DFT results

scheelite-type potassium pertechnetate by r2SCAN+rVV10 → theoretical density 3.43 g cm⁻³, energy above the convex hull of competing phases -154 meV/atom, cohesive energy 5.03 eV atom⁻¹
Cd2Li4Si2TeSe7 (Pm, no. 6) by HSE06+D3 → magnetic moment per atom 0.00 μB/atom
Hf6Y5La2N15 (Cm, no. 8), (001) facet by r²SCAN (remark: may be polar) → surface energy γ 1.49 J m-2
H4TeO5 (C2/c, no. 15) by HSE → magnetic moment per atom 0.00 μB/atom
Pt4LaCa (F-43m, no. 216) by r²SCAN → magnetic moment per atom 0.00 μB/atom
Pb2Pd (I4/mcm, no. 140) by r²SCAN → bulk modulus B 74 GPa
NaOsO3 (P21/m), (100) surface by PET-MAD → adsorption energy of intact H2 from a machine-learned potential, with geometries optimized by the same potential -0.10 eV
HgBe12Ni16KSe4 (P4/mmm, no. 123) by r²SCAN (remark: the magnetic order is undecided) → magnetic moment per atom 0.11 μB/atom
NiRu2Al3 (P-3m1) by r2SCAN with the RPA's correction → average vacancy-set energy with RPA correction 2.12 eV
Ag3TaTe4 (P-43m), (100) surface by r2SCAN+rVV10 (remark: may be polar) → surface energy γ 0.49 J m-2
MoIn30ZnO32 (P4mm, no. 99) by r²SCAN → volume per atom 18.1 Å³/atom
ZnNiCe (P-62m, no. 189) by r²SCAN → volume per atom 18.0 Å³/atom